Computed values

SevenNet-l3i5 (machine-learned potential) predicts that sodium cuprate(III) (C2/m, No. 12) has a bulk modulus of 64 GPa.